{"compound": "FeCoAlB₂", "space_group": "Amm2, orthorhombic", "method": "r²SCAN", "R(450 nm) [%]": 41, "R(550 nm) [%]": 41, "R(633 nm) [%]": 45, "R(650 nm) [%]": 46}
{"compound": "zirconium silicon telluride", "space_group": "P4/nmm, tetragonal", "method": "r2SCAN+rVV10", "mean interband ε″ (800–2500 nm)": 14}
{"compound": "CuSbTeO₆", "space_group": "P3̄1c, trigonal", "method": "r2SCAN+U", "real dielectric function ε1(633 nm)": 4.6, "absorptive part ε2 of the complex permittivity for 633 nm light": 1.7}
{"compound": "Li₅USe₅", "space_group": "C2/m, monoclinic", "method": "r²SCAN", "hole effective mass along b [m_0]": 2.1, "mh* (21° from c) [m_0]": 3.0, "hole eff. mass (5° from [101]) [m_0]": 3.9}
{"compound": "Ra4LaMn3O12", "space_group": "R-3m", "method": "r2SCAN+U", "distance between the nearest manganese and oxygen atoms [Å]": 1.83, "distance between the nearest lanthanum and oxygen atoms [Å]": 2.34, "distance between the nearest radium and oxygen atoms [Å]": 2.93}
{"compound": "LiLa₂NpS₆", "space_group": "P2₁/c, monoclinic", "method": "r²SCAN", "highest spin moment in any atom-centred sphere [μB]": 2.31, "stabilization energy of the best altermagnetic state over the best competing magnetic state [meV per magnetic atom]": -0.9}
{"compound": "RhPt₂Sn₄", "space_group": "R3̄m, rhombohedral", "method": "r²SCAN", "N(EF) with SOC [per eV per atom]": 0.34}
{"compound": "Cs₂PuV₃F₁₂", "space_group": "C2/m, monoclinic", "method": "r2SCAN+U", "magnitude of the Pu spin magnetic moment with spin-orbit coupling [μB]": 4.24, "magnitude of the V spin magnetic moment with spin-orbit coupling [μB]": 2.02, "total spin mag. moment incl. SO coupling [μB per formula unit]": 12.85}